With r²SCAN+rVV10, we obtain for a loss peak (mostly the O-H stretch of weakly hydrogen-bonded OH bonded to Si; the higher in wavenumber of 2 such) in the infrared difference spectrum (after less before, reacting groups only, field normal to the surface, 20 cm-1 line width) of the step O-H* + Si(nPr)Cl3 → O-Si(nPr)Cl2* + HCl on SiO2(101) (α-cristobalite, 4.9 single silanols/nm²) (simulation cell of 1.6 nm²) (remark: such values missed their lab check in r2SCAN+rVV10; the product may have lower forms) a harmonic wavenumber of 3777 cm-1.